[r²SCAN] Mg2Si (331) surface (Fm-3m, #225): surface formation energy = 0.85 J m-2
[r²SCAN] Ga2Al3SI9 (P-1): average volume per atom = 40.1 Å³/atom
[r²SCAN] AlGaSb2 (I-42d, #122): formation energy per atom = -0.25 eV per atom
[r2SCAN+U] O6Pt2Ti (11-21) surface (P321, #150) (remark: may be polar): surface formation energy = 1.59 J m-2
[r2SCAN+rVV10] AgLaSe2 (P-421m, #113): magnetization M = 0.00 μB/atom
[r²SCAN] CuOPbTe (P4/nmm, #129): magnetization M = 0.00 μB/atom
[r2SCAN+rVV10] LuCuZn2Te3Se (R3m): formation energy per atom = -0.84 eV per atom
[r2SCAN+rVV10] Cu9Sc5Se12 (Cm): average volume per atom = 19.3 Å³/atom
[r²SCAN] BaCs2O8PbV2 (100) surface (P21, #4): surface formation energy = 0.31 J m-2
[r2SCAN+rVV10] Al3BiGaInSb4 (11-20) surface (R3m, #160): E_vac − E_VBM = 4.84 eV
[r²SCAN] CsO3Ta (P4mm, #99), temperature: 300: κL along the highest-κ direction at 300 K (r2SCAN, BTE) = 5.22 W m-1 K-1, lattice contribution to the thermal conductivity at 300 K (directional average, single isotope per element, r2SCAN + BTE) = 4.16 W m-1 K-1, relative weight of four-phonon processes in the scattering of heat-conducting phonons at 300 K (r2SCAN Boltzmann transport) = 10.3 %, phonon MFP at 50% of cumulative κL at 300 K from the Boltzmann transport equation with r2SCAN = 7.4 nm, phononic thermal conductivity κph parallel to the crystallographic a axis at 300 K from the BTE at the r2SCAN level = 5.22 W m-1 K-1, r2SCAN lattice thermal conductivity κL in the b direction at 300 K from the phonon Boltzmann equation = 5.22 W m-1 K-1
[r²SCAN] FeN (21-30) surface (P63mc, #186): surface formation energy = 1.69 J m-2
[r²SCAN] CoH6Ni3 (P1, #1): bulk modulus = 99 GPa
[r²SCAN] C2Li2ScY (R3m, #160): formation energy per atom = -0.29 eV per atom
[r²SCAN] Cd3K6S16V4 (I-43d, #220): bulk modulus = 24 GPa
[HSE06] AsNa2SbSe4 (P-1, #2): theoretical minimum direct energy gap = 1.35 eV